LDA predicts that MgGeN2 (P3m1) has a bulk modulus B0 of 144 GPa.
MACE-MPA-0 (machine-learned potential) predicts that Sn2ZrAg2Sr (R3m) has a bulk modulus B0 of 64 GPa.
r2SCAN predicts that AlCu2Ti (P4/mmm) has a bulk modulus B0 of 140 GPa.
MACE-MPA-0 (machine-learned potential) gives Ga3AsSb2 (I-4m2) a bulk modulus B0 of 51 GPa.
MACE-MPA-0 (machine-learned potential) gives TiSiO4 (F-43m) (keeping the ZrSiO4 lattice) a bulk modulus B0 of 56 GPa.
PET-MAD-S 1.6 (machine-learned potential) gives AlGa2ScS6 (R3) a bulk modulus B0 of 93 GPa.
PBE gives Mg2CdZnO4 (Pm) a bulk modulus B0 of 110 GPa.
MACE-MPA-0 (machine-learned potential) predicts that ordered InP0.5As0.5 (Ima2) has a bulk modulus B0 of 61 GPa.
r2SCAN+rVV10 predicts that Ni has a bulk modulus B0 of 226 GPa. Experiment gives it a bulk modulus of 177 GPa (polycrystal, 293 K, soft).
PET-OMat-S (machine-learned potential) predicts that KNaCr2F8 (Immm) has a bulk modulus B0 of 39 GPa.
MEAM (force field) predicts that Ni6Pd (R-3) has a bulk modulus B0 of 188 GPa.
PET-OMat-S (machine-learned potential) predicts that Zn3SSeTe (P3m1) has a bulk modulus B0 of 53 GPa.
PBE+D3(BJ) predicts that PtTe2 (P-3m1) has a bulk modulus B0 of 74 GPa.
PET-OMat-S (machine-learned potential) gives ZnCoO2 (Cm) a bulk modulus B0 of 127 GPa.
PET-OMat-S (machine-learned potential) predicts that AuNa3 (Fm-3m) has a bulk modulus B0 of 19 GPa.
r2SCAN predicts that ordered Cd0.5Zn0.5S (P-4m2) has a bulk modulus B0 of 69 GPa.